Compound & Symmetry & System & Functional & Quadrupolar coupling constant χ of oxygen-17 [MHz] & Atomic spin population (Voronoi partitioning) [electrons] \\
\hline
alpha-quartz silicon dioxide & P3$_{2}$21, trigonal & complex formed by Sn replacing Si and S replacing O, charge +3, spin 1/2, about C1 symmetry, nucleus: O with 2 Si at 1.61 to 1.62 Å, 2.97 Å from the atom with the most spin & r2SCAN on HSE06 geometries & -5.11 & 0.030 \\